Simulation summary

| Formula | System | Method | Remark | Result |
|---|---|---|---|---|
| slab model of the antipolar orthorhombic Pbca HfO2 (011) surface (free-standing, 8 cation layers) | indexed on a 10.0 × 5.2 × 5.0 Å cell, with 6 H2O taken up on each face per 72 Å² cell | r²SCAN+rVV10 | not checked against measurements | energy relative to the bulk monoclinic (P21/c) phase and free H2O at 0 K -2.3 meV per cation; energy of the crystal that it was cut from relative to the bulk monoclinic (P21/c) phase 24.0 meV per cation |
| freestanding ZrO2 membrane with (010) faces and 2 cation layers, derived from the polar oIII polymorph (Pca2_1) | polar axis c, with 2 H2O taken up on each face per 27 Å² cell | r²SCAN+rVV10 | not checked against measurements | energy relative to the bulk monoclinic (P21/c) phase and free H2O at 0 K -67.6 meV per cation |